Relaxed structures from a DFT study of a Si vacancy near the interface of HfO2 on Si(001)

They can include metastable forms and reference structures, such as a clean host or a free molecule. Learned potentials proposed many of the starting structures, and made any amorphous part.

A periodic cell (H8Hf78O180Si207, charge +1, net moment 1 μB), relaxed in HSE06:
473
Lattice="10.8885 10.8885 0 -10.8885 10.8885 0 -0.3885 -0.5417 31.6355" pbc="T T T"
O -4.375 9.58 0.014
O 6.547 9.599 0.041
O 1.383 9.352 0.207
O 1.339 20.223 0.205
O 1.202 4.13 0.324
O 1.196 15.02 0.343
Si -3.235 8.39 0.409
Si 7.665 8.39 0.426
Si 0.193 10.459 0.414
Si 0.172 21.354 0.423
Si -5.491 10.728 0.47
Si 5.456 10.757 0.525
Si 2.413 3.057 0.57
Si 2.414 13.949 0.572
Si -0.002 5.179 0.673
Si 2.444 8.222 0.732
Si -5.04 15.849 0.747
Si -0.015 16.066 0.678
Si 2.399 19.098 0.732
Si 7.478 14.02 0.83
Si -3.43 14.061 0.784
Si 5.868 15.815 0.755
Si 1.241 1.3 1.698
Si -1.53 9.47 1.718
Si 9.351 9.462 1.745
Si 1.255 12.185 1.7
Si 3.99 4.09 1.946
Si -4.174 6.779 1.902
Si 6.709 6.788 1.918
Si -6.943 9.5 1.894
Si 3.98 9.511 1.917
Si -4.332 12.225 1.898
Si -1.56 4.026 1.964
Si 1.175 6.74 1.99
Si 6.597 12.194 1.996
Si -1.576 14.91 1.959
Si 3.997 14.959 1.956
Si 1.139 17.621 2.007
Si -2.851 10.861 3.14
Si -0.154 2.583 3.169
Si -5.585 8.117 3.234
Si -0.235 8.141 3.222
Si 8.05 10.784 3.243
Si -8.332 10.89 3.193
Si 2.575 10.896 3.204
Si -0.142 13.484 3.163
Si 2.612 5.422 3.306
Si -2.823 5.47 3.318
Si 5.306 8.104 3.278
Si -5.668 13.538 3.315
Si 5.238 13.541 3.345
Si -2.834 16.348 3.321
Si 2.614 16.324 3.288
Si -0.255 19.026 3.253
Si 1.19 4.002 4.537
Si -4.206 9.508 4.538
Si 1.181 9.512 4.534
Si 1.235 14.866 4.54
Si 1.169 20.401 4.546
Si -7.02 12.196 4.645
Si -1.492 12.18 4.563
Si 9.383 12.172 4.589
Si -4.269 14.959 4.592
Si 6.651 14.954 4.604
Si 3.939 17.69 4.637
Si -1.493 6.804 4.673
Si 3.94 6.79 4.668
Si 6.698 9.384 4.672
Si 3.904 12.175 4.664
Si -1.521 17.673 4.7
Si -0.125 5.389 5.939
Si -8.339 8.172 5.93
Si 2.529 8.153 5.943
Si -5.587 10.843 5.92
Si -0.166 10.837 5.949
Si -2.913 13.562 5.91
Si 8.019 13.565 5.93
Si -0.07 16.325 5.929
Si 2.485 2.661 5.956
Si -5.594 5.42 5.972
Si 5.267 5.371 6.022
Si -2.889 8.17 5.959
Si 5.318 10.807 5.96
Si 10.698 10.81 5.962
Si 2.564 13.572 5.981
Si 7.974 7.96 6.172
Si -1.305 14.757 7.107
Si 1.148 1.304 7.313
Si -1.513 4.047 7.28
Si 3.839 4.025 7.299
Si -4.239 6.801 7.305
Si 1.197 6.77 7.314
Si -6.957 9.506 7.284
Si -1.533 9.506 7.327
Si 3.941 9.457 7.292
Si -4.258 12.219 7.304
Si 1.208 12.194 7.285
Si 6.659 12.203 7.306
Si 3.934 14.942 7.327
Si 1.253 17.673 7.331
Si 9.348 9.457 7.355
Si -4.254 17.35 7.615
Si -2.863 5.429 8.622
Si 2.583 10.84 8.645
Si -8.302 10.888 8.624
Si -5.6 13.643 8.629
Si -0.181 2.694 8.661
Si 2.542 5.42 8.696
Si -5.614 8.147 8.653
Si -0.178 8.132 8.669
Si 5.263 8.074 8.694
Si 7.997 10.845 8.696
Si -2.893 10.876 8.675
Si -0.119 13.57 8.701
Si 5.299 13.567 8.669
Si 2.599 16.311 8.697
Si -0.136 19.022 8.679
Si -4.217 15.29 9.664
Si -1.527 1.347 10.023
Si 1.167 4.049 10.036
Si -4.218 4.085 9.978
Si -6.928 6.79 10.047
Si -1.535 6.765 10.026
Si -9.636 9.522 9.996
Si -4.28 9.513 10.022
Si 1.188 9.525 9.99
Si 6.602 9.476 10.025
Si 3.906 12.208 10.012
Si -6.972 12.258 9.998
Si -1.553 12.278 10.009
Si 1.225 14.953 10.049
Si -1.462 17.66 10.043
Si 3.871 6.806 10.067
Si -2.89 13.847 11.161
Si -0.12 -0.006 11.332
Si -2.869 2.751 11.349
Si 5.31 5.442 11.319
Si 7.952 8.071 11.339
Si -0.149 10.917 11.334
Si 2.545 2.691 11.381
Si -5.566 5.402 11.38
Si -0.174 5.418 11.407
Si -2.939 8.108 11.356
Si -8.296 8.173 11.367
Si 2.517 8.186 11.388
Si 5.232 10.845 11.385
Si -5.641 10.901 11.365
Si 2.566 13.563 11.398
Si -0.129 16.316 11.412
Si -4.287 12.448 12.508
Si -1.543 9.524 12.577
Si 9.372 9.481 12.565
Si 6.586 12.313 12.619
Si 3.952 4.054 12.674
Si 1.218 6.785 12.728
Si 3.954 14.925 12.718
Si -1.531 14.984 12.749
Si 1.279 17.68 12.726
Si 1.2 1.333 12.779
Si -1.528 4.067 12.789
Si -4.256 6.747 12.798
Si 6.623 6.739 12.783
Si -6.984 9.524 12.774
Si 3.872 9.499 12.789
Si 1.193 12.229 12.783
Si -2.906 11.024 13.732
Si 7.994 10.923 13.787
Si -0.186 19.04 13.945
Si -0.217 8.173 13.954
Si 2.653 5.429 14.06
Si -5.656 8.116 14.122
Si 5.218 8.093 14.123
Si -5.607 13.619 14.086
Si -0.138 13.639 14.134
Si 5.279 13.583 14.124
Si 2.667 16.308 14.088
Si -0.125 2.733 14.152
Si -2.892 5.384 14.196
Si -8.341 10.874 14.178
Si 2.536 10.876 14.188
Si -2.89 16.279 14.183
Si 6.675 9.601 15.134
Si -4.21 9.666 15.092
Si -1.644 1.32 15.274
Si -1.651 12.238 15.27
Si -1.439 6.793 15.401
Si -9.764 9.431 15.411
Si 1.111 9.437 15.414
Si -1.42 17.67 15.391
Si 1.31 4.11 15.48
Si -6.916 12.224 15.515
Si 3.959 12.207 15.548
Si 1.302 14.999 15.487
Si -4.292 4.033 15.584
Si -6.951 6.744 15.611
Si 3.921 6.729 15.608
Si -4.298 14.937 15.573
Si -2.796 8.396 16.392
Si 8.106 8.354 16.419
Si -0.574 10.623 16.537
Si 10.322 10.603 16.545
Si 1.983 7.628 16.624
Si 1.99 18.513 16.628
Si 0.328 5.881 16.688
Si -5.344 10.907 16.722
Si 5.546 10.883 16.732
Si -3.213 13.205 16.749
Si 0.332 16.765 16.699
Si 7.681 13.183 16.752
Si 2.906 2.977 16.856
Si 2.905 13.87 16.871
Si 5.134 5.213 17.086
Si 5.144 16.107 17.08
O -1.728 9.519 17.173
O 9.173 9.493 17.181
O -3.953 7.736 17.277
O 6.979 7.666 17.32
O -4.257 12.026 17.287
O 6.633 12.006 17.288
O 4.022 4.028 17.531
O 4.02 14.934 17.528
H -2.502 2.825 17.942
O -5.904 9.939 17.934
O 4.997 9.912 17.949
H -2.514 13.743 17.939
O -0.303 0.42 18.006
H 2.195 8.049 18.025
O -0.304 11.324 18
H 2.192 18.941 18.028
O 2.33 2.307 18.226
O -0.028 5.415 18.19
O -0.03 16.311 18.202
O 2.343 13.225 18.26
O -5.145 5.775 18.497
O 5.721 5.764 18.511
Hf -4.915 8.014 19.023
Hf 5.976 8.003 19.031
Hf -1.661 10.237 19.291
Hf 9.227 10.23 19.297
Hf 0.998 1.402 19.439
O -3.164 8.977 19.398
O 7.721 8.976 19.407
Hf 0.998 12.293 19.445
O -9.216 10.304 19.528
O 1.672 10.306 19.525
O -6.981 7.905 19.565
O 3.906 7.9 19.569
Hf -7.211 10.014 19.694
Hf 3.676 10.007 19.701
O -0.314 2.84 19.771
O -2.308 6.151 19.843
O -0.315 13.73 19.777
Hf -0.776 4.859 19.942
O -2.807 11.78 19.882
O 8.079 11.776 19.878
O -6.559 11.962 19.942
O 4.324 11.958 19.94
O -2.31 17.035 19.856
O -4.914 13.906 20.047
O 5.965 13.907 20.036
Hf -0.774 15.747 19.954
Hf -6.941 14.066 20.23
Hf 3.937 14.067 20.218
O -0.779 8.756 20.294
O -0.78 19.64 20.305
Hf -4.06 4.961 20.442
O 2.486 4.569 20.485
O 2.478 15.459 20.489
Hf -4.056 15.845 20.457
O -2.384 3.778 20.631
O -5.398 9.733 20.6
O 5.489 9.733 20.61
O -2.38 14.666 20.649
O -4.37 7.126 20.722
O 6.518 7.123 20.735
O -0.401 0.384 20.761
O -0.399 11.273 20.762
Hf -4.643 11.784 20.778
Hf 6.241 11.789 20.771
O 2.09 1.988 21.046
O 4.811 15.954 21.043
O 4.816 5.062 21.059
Hf 3.334 6.621 21.132
O 2.087 12.875 21.052
Hf 3.335 17.513 21.132
Hf -2.508 7.852 21.161
Hf -2.508 18.739 21.17
Hf -1.68 2.014 21.36
Hf -1.679 12.899 21.372
O 0.335 5.277 21.527
Hf -10.036 9.583 21.465
Hf 0.849 9.581 21.463
O 0.335 16.17 21.54
O 1.513 7.649 21.57
O -7.947 10.081 21.618
O 2.936 10.083 21.621
O 1.515 18.539 21.579
O -3.278 9.895 21.888
O 7.614 9.888 21.894
O -3.573 12.819 22.189
O 7.318 12.823 22.176
O -6.846 13.773 22.249
O 4.039 13.778 22.241
Hf 1.649 3.814 22.275
O -6.469 7.677 22.316
O 4.414 7.678 22.318
Hf 1.653 14.706 22.281
O -1.756 6.359 22.414
O -1.756 17.251 22.427
O -0.23 2.82 22.548
O -3.993 4.953 22.486
O -3.99 15.833 22.502
O -5.652 11.356 22.641
O 5.243 11.365 22.638
O -0.226 13.711 22.553
Hf -7.699 11.755 22.738
Hf 3.197 11.763 22.732
O -0.71 8.739 22.838
Hf -5.192 9.115 22.751
Hf 5.696 9.113 22.75
O 3.034 5.442 22.928
O 3.036 16.333 22.932
O -0.706 19.632 22.851
Hf 0.151 6.767 22.989
Hf 0.153 17.66 23.001
O -3.476 7.966 23.239
Hf -5.875 15.424 23.23
Hf 5.017 15.424 23.221
O 7.411 7.966 23.251
O -9.811 10.645 23.254
O 1.072 10.635 23.263
O -1.654 11.65 23.394
O 9.223 11.652 23.4
O 2.028 2.259 23.663
Hf -2.274 9.757 23.711
Hf 8.614 9.754 23.718
O 2.032 13.146 23.666
O 0.859 5.044 24.049
Hf -3.055 6.013 24.016
Hf -3.057 16.902 24.028
Hf 0.204 1.478 24.079
Hf -4.12 12.381 24.097
Hf 0.208 12.37 24.084
Hf 6.781 12.385 24.087
O 0.862 15.936 24.059
O 1.627 7.726 24.338
O -4.221 10.36 24.428
O 6.66 10.362 24.433
O -4.915 14.137 24.412
O 5.991 14.14 24.387
O 1.629 18.615 24.351
O -5.156 5.993 24.515
O 5.73 5.994 24.521
O -7.585 10.63 24.487
O 3.311 10.636 24.478
O -0.96 6.648 24.833
O -5.913 8.583 24.756
O 4.974 8.581 24.753
O -0.962 17.54 24.844
Hf 2.608 5.991 24.938
Hf 2.613 16.876 24.948
O 3.662 4.245 25.084
O 3.67 15.132 25.09
O -2.347 4.418 25.215
Hf 1.656 9.585 25.23
O -2.345 15.308 25.224
Hf -9.232 9.579 25.258
O 0.246 2.852 25.538
O 0.24 13.745 25.542
O -5.769 12.224 25.598
O 5.126 12.236 25.594
O -2.033 9.607 25.7
O 8.852 9.605 25.707
Hf -0.383 4.792 25.761
O -3.238 7.039 25.845
O -10.161 11.289 25.785
O 0.739 11.295 25.788
O -2.908 12.401 25.766
O 7.982 12.399 25.768
Hf -0.379 15.689 25.77
Hf -6.096 10.269 25.885
Hf 4.811 10.276 25.869
O -3.243 17.922 25.861
Hf -5.212 7.248 26.106
Hf 5.669 7.253 26.113
Hf -6.511 13.888 26.402
Hf 4.372 13.882 26.415
O 1.403 5.636 26.532
O -7.232 6.818 26.497
O 3.648 6.816 26.494
O 1.411 16.534 26.545
Hf -1.472 7.765 26.56
Hf -1.478 18.657 26.573
O 0.344 8.721 26.712
O 3.07 9.469 26.745
O 0.344 19.605 26.734
O -7.826 9.48 26.774
Hf -3.091 3.284 26.856
O -4.953 4.173 26.91
Hf -3.092 14.177 26.859
O -4.956 15.066 26.914
O -4.662 9.185 27.05
O 6.218 9.187 27.052
Hf -2.87 10.753 27.306
Hf 8.023 10.76 27.315
Hf 0.486 1.818 27.356
O 2.513 2.685 27.35
O -1.109 3.379 27.355
Hf 0.482 12.711 27.358
O 2.503 13.579 27.351
O -1.112 14.27 27.363
O -0.985 5.985 27.51
O -0.986 16.875 27.516
O -1.052 0.483 27.87
O -6.381 11.195 27.945
O 4.5 11.2 27.945
O -1.057 11.371 27.866
O -3.769 12.585 28.031
O 7.129 12.592 28.038
Hf 2.3 6.613 28.102
O -4.784 6.724 28.131
O 6.079 6.738 28.145
Hf 2.322 17.525 28.116
O -1.98 8.89 28.209
O 8.907 8.893 28.22
O 1.438 11.09 28.545
O -9.447 11.091 28.553
O -3.059 4.326 28.742
O 3.663 5.266 28.694
Hf -0.071 9.709 28.682
Hf 3.109 9.897 28.712
O -3.067 15.217 28.743
O 3.673 16.167 28.712
Hf -0.065 20.6 28.697
Hf -7.762 9.911 28.772
O -6.153 13.824 28.783
O 4.726 13.826 28.765
Hf -5.039 4.869 28.894
Hf -5.045 15.766 28.897
Hf -0.81 4.609 29.025
O -9.231 8.438 28.985
O 1.653 8.423 28.957
Hf -0.802 15.504 29.028
O 0.528 2.956 29.091
O 0.528 13.852 29.096
Hf 2.502 3.592 29.173
O 1.194 5.331 29.188
Hf -4.503 8.477 29.178
Hf 6.391 8.488 29.194
O -3.932 10.437 29.178
O 6.96 10.443 29.172
Hf 2.503 14.492 29.172
O 1.199 16.233 29.188
O -6.472 8.491 29.299
Hf -5.241 12.039 29.278
Hf 5.646 12.04 29.283
O 4.431 8.559 29.351
O -3.391 7.379 30.519
O 7.495 7.378 30.533
O -0.638 10.2 30.532
O 10.229 10.208 30.541
O -6.379 10.912 30.709
O -5.475 4.78 30.826
O 4.609 11.008 30.796
O -8.118 13.308 30.77
O 2.762 13.323 30.768
O -5.505 15.723 30.824
O -1.093 5.088 30.933
H -3.595 13.172 30.948
O -1.098 15.974 30.935
H 7.301 13.107 30.999
H 2.703 7.005 31.211
H 2.646 17.86 31.216

A periodic cell (H8Hf78O180Si207), relaxed in HSE06:
473
Lattice="10.8885 10.8885 0 -10.8885 10.8885 0 -0.3885 -0.5417 31.6355" pbc="T T T"
O -4.346 9.625 0.047
O 6.541 9.6 0.032
O 1.381 9.384 0.219
O 1.359 20.243 0.199
O 1.23 4.164 0.34
O 1.203 15.044 0.337
Si -3.205 8.441 0.445
Si 7.667 8.396 0.436
Si 0.194 10.495 0.439
Si 0.183 21.363 0.431
Si -5.439 10.783 0.53
Si 5.449 10.757 0.526
Si 2.429 3.074 0.591
Si 2.412 13.968 0.593
Si 0.002 5.191 0.683
Si 2.433 8.244 0.742
Si -0.01 16.087 0.689
Si 2.418 19.122 0.744
Si 7.473 14.035 0.833
Si -3.406 14.078 0.818
Si 5.871 15.842 0.764
Si -5.019 15.857 0.761
Si 1.251 1.314 1.704
Si 1.248 12.218 1.733
Si -1.525 9.544 1.778
Si 9.36 9.467 1.753
Si -4.148 6.804 1.902
Si 6.719 6.798 1.937
Si -6.92 9.53 1.9
Si 3.977 9.522 1.927
Si -1.556 4.03 1.965
Si 4.014 4.103 1.971
Si 1.161 6.764 1.997
Si 6.595 12.2 1.992
Si -4.295 12.263 1.974
Si -1.56 14.941 1.993
Si 4.001 14.986 1.964
Si 1.153 17.643 2.015
Si -0.156 2.586 3.172
Si -5.549 8.153 3.237
Si -0.235 8.172 3.24
Si 8.044 10.783 3.247
Si -8.313 10.913 3.201
Si 2.577 10.914 3.214
Si -2.805 10.958 3.245
Si -0.131 13.524 3.215
Si 2.603 5.438 3.302
Si -2.812 5.481 3.321
Si 5.301 8.111 3.285
Si 5.24 13.552 3.343
Si 2.621 16.344 3.307
Si -0.248 19.034 3.274
Si -5.631 13.582 3.376
Si -2.821 16.376 3.361
Si 1.184 4.011 4.536
Si 1.192 20.414 4.546
Si -6.91 6.824 4.624
Si -4.183 9.549 4.561
Si 1.165 9.554 4.551
Si 9.386 12.165 4.59
Si 1.242 14.912 4.582
Si 6.662 14.959 4.602
Si -1.492 6.822 4.68
Si 3.911 6.813 4.669
Si 6.698 9.376 4.687
Si -7.005 12.219 4.661
Si 3.911 12.19 4.67
Si -1.5 12.335 4.707
Si -4.235 14.998 4.676
Si -1.487 17.676 4.748
Si -0.129 5.397 5.94
Si -8.273 8.21 5.913
Si 2.505 8.178 5.943
Si -5.541 10.904 5.942
Si 8.023 13.561 5.928
Si 2.469 2.664 5.959
Si -5.575 5.429 5.971
Si 5.224 5.399 6.025
Si -2.878 8.193 5.974
Si 5.316 10.808 5.961
Si 10.697 10.797 5.963
Si -0.162 10.892 5.974
Si 2.577 13.585 5.988
Si -0.05 16.318 5.996
Si -2.816 13.81 6.146
Si 7.957 7.934 6.198
Si 1.141 1.295 7.312
Si -1.512 4.044 7.279
Si 3.813 4.03 7.3
Si -4.224 6.81 7.308
Si 1.185 6.783 7.317
Si -6.912 9.542 7.284
Si -1.528 9.542 7.337
Si 3.912 9.479 7.292
Si 1.204 12.244 7.316
Si 6.671 12.19 7.305
Si -4.219 12.306 7.322
Si 3.959 14.944 7.328
Si 1.329 17.699 7.287
Si 9.359 9.425 7.355
Si -1.406 15.273 7.615
Si -4.332 17.338 7.654
Si -2.857 5.428 8.624
Si -8.315 10.867 8.62
Si 2.57 10.863 8.643
Si -5.645 13.637 8.641
Si -0.105 18.965 8.644
Si -0.188 2.683 8.66
Si 2.52 5.423 8.698
Si -0.185 8.148 8.673
Si 5.21 8.084 8.682
Si -5.594 8.158 8.657
Si 8.004 10.816 8.687
Si -2.884 10.917 8.687
Si -0.104 13.639 8.687
Si 5.317 13.557 8.667
Si 2.624 16.312 8.696
Si -4.309 15.318 9.65
Si -1.43 17.308 9.689
Si -1.526 1.32 10.018
Si 1.153 4.042 10.036
Si -4.203 4.072 9.979
Si -6.903 6.786 10.043
Si -1.534 6.769 10.027
Si 6.626 9.409 10.002
Si -9.642 9.479 9.982
Si -4.264 9.53 10.02
Si 1.181 9.541 9.992
Si -7.001 12.24 10
Si 3.946 12.173 10.009
Si -1.53 12.328 10
Si 3.838 6.813 10.075
Si 1.301 14.901 10.064
Si -2.915 13.87 11.13
Si -2.879 18.747 11.133
Si -0.126 -0.053 11.316
Si -2.862 2.727 11.348
Si 5.249 5.419 11.326
Si -0.156 10.937 11.329
Si -0.097 16.272 11.349
Si 2.516 2.667 11.379
Si -5.548 5.393 11.38
Si -0.183 5.413 11.408
Si -2.935 8.114 11.356
Si -8.282 8.158 11.36
Si 2.493 8.19 11.393
Si 5.267 10.794 11.372
Si -5.645 10.9 11.362
Si 2.629 13.524 11.412
Si 9.362 9.34 12.441
Si -4.292 12.456 12.493
Si -1.541 9.532 12.573
Si 6.602 12.271 12.611
Si 3.912 4.03 12.681
Si 6.641 6.7 12.719
Si 1.204 6.78 12.733
Si 3.992 14.901 12.725
Si -1.52 14.974 12.712
Si 1.279 17.651 12.687
Si 1.183 1.298 12.77
Si -1.528 4.049 12.788
Si -4.244 6.742 12.797
Si -6.979 9.513 12.769
Si 3.881 9.479 12.781
Si 1.212 12.216 12.779
Si 8.006 10.814 13.705
Si -2.915 11.027 13.722
Si -0.185 19.003 13.908
Si -0.225 8.173 13.954
Si -0.133 2.701 14.144
Si 2.628 5.408 14.065
Si -5.653 8.104 14.118
Si 5.241 8.059 14.083
Si -5.619 13.608 14.079
Si -0.134 13.628 14.114
Si 5.308 13.553 14.128
Si 2.669 16.282 14.065
Si -2.885 5.371 14.196
Si -8.343 10.857 14.17
Si 2.547 10.858 14.185
Si -2.886 16.258 14.151
Si 6.678 9.567 15.114
Si -4.209 9.659 15.086
Si -1.649 1.239 15.204
Si -1.647 12.23 15.259
Si -1.438 6.786 15.401
Si -9.77 9.403 15.382
Si 1.117 9.426 15.413
Si -1.419 17.647 15.367
Si 1.292 4.086 15.488
Si -6.922 12.209 15.512
Si 3.968 12.189 15.547
Si 1.307 14.981 15.475
Si -4.271 4.008 15.589
Si -6.95 6.721 15.595
Si 3.931 6.707 15.582
Si -4.296 14.926 15.554
Si 8.114 8.331 16.406
Si -2.795 8.39 16.387
Si -0.571 10.615 16.532
Si 10.326 10.575 16.528
Si 1.996 7.612 16.609
Si 1.989 18.492 16.607
Si 0.329 5.872 16.688
Si -5.343 10.897 16.717
Si 5.553 10.857 16.718
Si 7.706 13.127 16.704
Si -3.213 13.197 16.734
Si 0.331 16.747 16.681
Si 2.906 2.966 16.855
Si 2.91 13.855 16.864
Si 5.138 5.201 17.072
Si 5.15 16.087 17.075
O -1.725 9.512 17.172
O 9.178 9.469 17.177
O 6.996 7.649 17.322
O -3.95 7.734 17.278
O -4.256 12.019 17.28
O 6.65 11.971 17.274
O 4.026 4.018 17.525
O 4.024 14.917 17.53
H -2.42 2.735 17.876
O -5.9 9.932 17.938
O 5.007 9.89 17.944
H -2.521 13.743 17.927
O -0.302 0.409 17.986
H 2.213 8.03 18.011
O -0.304 11.318 17.997
H 2.185 18.938 18.005
O 2.341 2.307 18.238
O -0.026 5.426 18.198
O -0.035 16.301 18.189
O 2.342 13.214 18.255
O -5.144 5.767 18.493
O 5.72 5.755 18.5
Hf -4.918 8.011 19.016
Hf 5.973 7.996 19.014
Hf -1.662 10.23 19.286
Hf 9.224 10.226 19.282
Hf 0.993 1.396 19.43
O -3.168 8.975 19.401
O 7.712 8.979 19.406
Hf 0.996 12.287 19.439
O -9.22 10.299 19.525
O 1.672 10.3 19.526
O -6.985 7.901 19.563
O 3.905 7.895 19.57
Hf -7.215 10.009 19.691
Hf 3.677 10.002 19.697
O -0.317 2.838 19.764
O -0.315 13.726 19.774
Hf -0.775 4.857 19.943
O -2.308 6.149 19.85
O -2.809 11.773 19.876
O 8.078 11.771 19.876
O -6.565 11.958 19.944
O 4.328 11.953 19.932
Hf -0.776 15.745 19.942
O -2.309 17.037 19.855
O -4.923 13.902 20.044
O 5.964 13.904 20.04
Hf -6.951 14.063 20.218
Hf 3.936 14.061 20.215
O -0.785 8.753 20.3
O -0.789 19.64 20.301
Hf -4.064 4.958 20.441
Hf -4.064 15.844 20.445
O 2.477 4.567 20.485
O 2.476 15.456 20.486
O -2.387 3.775 20.626
O -5.404 9.73 20.603
O 5.481 9.731 20.616
O -2.385 14.664 20.632
O -4.374 7.123 20.718
O 6.512 7.12 20.722
O -0.404 0.381 20.753
O -0.402 11.27 20.758
Hf -4.646 11.782 20.772
Hf 6.242 11.778 20.773
O 2.082 1.984 21.042
O 2.086 12.87 21.048
O 4.808 15.952 21.042
O 4.809 5.061 21.05
Hf 3.332 6.62 21.132
Hf 3.332 17.51 21.128
Hf -2.515 7.848 21.161
Hf -2.518 18.737 21.164
Hf -1.682 2.01 21.355
Hf -1.68 12.899 21.359
O 0.329 5.277 21.532
Hf -10.043 9.581 21.462
Hf 0.847 9.58 21.464
O 0.328 16.167 21.532
O 1.51 7.648 21.575
O -7.954 10.081 21.617
O 2.936 10.081 21.62
O 1.509 18.537 21.574
O -3.288 9.895 21.893
O 7.599 9.897 21.897
O -3.571 12.819 22.176
O 7.318 12.819 22.175
O -6.857 13.776 22.242
O 4.033 13.778 22.241
Hf 1.648 3.813 22.274
O -6.474 7.675 22.314
O 4.414 7.673 22.32
Hf 1.648 14.703 22.276
O -1.761 6.364 22.423
O -1.761 17.254 22.425
O -0.233 2.816 22.545
O -3.996 4.959 22.486
O -0.232 13.707 22.549
O -3.995 15.845 22.489
O -5.651 11.363 22.637
O 5.236 11.368 22.64
Hf -7.699 11.761 22.729
Hf 3.189 11.762 22.734
O -0.712 8.743 22.847
Hf -5.2 9.115 22.751
Hf 5.686 9.116 22.755
O -0.713 19.632 22.848
O 3.03 5.438 22.932
O 3.032 16.329 22.93
Hf 0.148 6.767 22.996
Hf 0.148 17.657 22.996
O -3.485 7.967 23.244
O 7.402 7.968 23.244
Hf -5.874 15.424 23.224
Hf 5.015 15.424 23.222
O -9.818 10.638 23.258
O 1.071 10.639 23.259
O -1.665 11.648 23.398
O 9.222 11.649 23.401
O 2.023 2.257 23.661
Hf -2.28 9.753 23.713
Hf 8.607 9.753 23.716
O 2.024 13.147 23.664
Hf -3.064 6.015 24.023
Hf -3.064 16.904 24.023
Hf 0.2 1.479 24.081
O 0.853 5.044 24.054
Hf -4.112 12.387 24.087
Hf 0.201 12.367 24.082
Hf 6.776 12.385 24.086
O 0.856 15.934 24.053
O 1.626 7.723 24.346
O 1.628 18.611 24.345
O -4.236 10.364 24.436
O 6.651 10.363 24.437
O -4.89 14.145 24.383
O 5.998 14.143 24.378
O -5.165 5.994 24.521
O 5.723 5.995 24.52
O -7.582 10.635 24.478
O 3.305 10.636 24.483
O -0.968 6.651 24.84
O -5.918 8.58 24.757
O 4.966 8.582 24.759
O -0.965 17.54 24.841
Hf 2.607 5.982 24.944
Hf 2.61 16.871 24.943
O 3.664 4.236 25.095
O 3.665 15.124 25.094
O -2.354 4.421 25.219
Hf -9.237 9.582 25.238
Hf 1.651 9.581 25.242
O -2.352 15.31 25.217
O 0.235 2.853 25.54
O 0.235 13.742 25.54
O -5.771 12.243 25.594
O 5.117 12.243 25.598
O -2.043 9.607 25.702
O 8.844 9.607 25.705
Hf -0.39 4.796 25.767
O -10.156 11.293 25.786
O 0.73 11.293 25.787
O -2.91 12.404 25.764
O 7.974 12.4 25.768
Hf -0.389 15.684 25.768
O -3.248 7.037 25.857
Hf -6.082 10.279 25.87
Hf 4.804 10.279 25.876
O -3.248 17.926 25.856
Hf -5.221 7.254 26.119
Hf 5.666 7.254 26.117
Hf -6.528 13.882 26.431
Hf 4.356 13.88 26.431
O 1.4 5.636 26.537
O -7.242 6.811 26.502
O 3.644 6.814 26.499
O 1.401 16.522 26.536
Hf -1.478 7.77 26.568
Hf -1.479 18.658 26.569
O 0.339 8.721 26.718
O -7.821 9.471 26.749
O 0.339 19.61 26.716
O 3.065 9.473 26.755
Hf -3.103 3.287 26.858
O -4.967 4.175 26.912
Hf -3.104 14.18 26.856
O -4.966 15.07 26.912
O -4.673 9.191 27.052
O 6.214 9.19 27.054
Hf -2.875 10.764 27.307
Hf 8.013 10.759 27.314
Hf 0.475 1.821 27.36
O 2.494 2.689 27.363
O -1.12 3.38 27.358
Hf 0.472 12.71 27.36
O 2.49 13.576 27.363
O -1.121 14.271 27.358
O -0.992 5.987 27.513
O -0.991 16.876 27.515
O -1.059 0.48 27.871
O -6.394 11.208 27.944
O 4.495 11.203 27.949
O -1.062 11.371 27.871
O -3.768 12.597 28.029
O 7.122 12.592 28.039
Hf 2.295 6.62 28.109
O 6.078 6.741 28.149
Hf 2.294 17.502 28.109
O -4.807 6.741 28.158
O -1.985 8.894 28.216
O 8.906 8.891 28.218
O 1.43 11.092 28.549
O -9.456 11.09 28.552
O -3.071 4.334 28.739
O 3.654 5.273 28.71
Hf -0.08 9.714 28.705
Hf -7.779 9.9 28.72
Hf 3.106 9.903 28.728
O -3.072 15.223 28.741
O 3.654 16.159 28.716
Hf -0.078 20.6 28.703
O -6.165 13.833 28.775
O 4.719 13.825 28.775
Hf -5.055 4.874 28.899
Hf -5.054 15.769 28.903
Hf -0.821 4.611 29.03
O -9.237 8.425 28.96
O 1.644 8.429 28.965
Hf -0.824 15.5 29.034
O 0.513 2.957 29.1
O 0.509 13.844 29.1
Hf 2.485 3.6 29.189
O 1.181 5.337 29.188
Hf -4.49 8.496 29.204
Hf 6.384 8.488 29.208
O 6.956 10.443 29.173
O -3.928 10.452 29.167
Hf 2.482 14.484 29.19
O 1.18 16.221 29.19
O 4.42 8.549 29.344
Hf -5.247 12.047 29.285
Hf 5.642 12.041 29.292
O -6.453 8.568 29.356
O -3.354 7.437 30.549
O 7.495 7.382 30.539
O -0.642 10.219 30.549
O 10.231 10.208 30.544
O -5.471 4.801 30.829
O -6.281 11.02 30.789
O 4.595 10.993 30.785
O -8.121 13.325 30.78
O 2.752 13.318 30.782
O -5.488 15.72 30.831
O -1.094 5.082 30.937
O -1.1 15.978 30.94
H 7.281 13.123 30.996
H -3.576 13.167 30.986
H 2.683 7.029 31.214
H 2.662 17.88 31.228
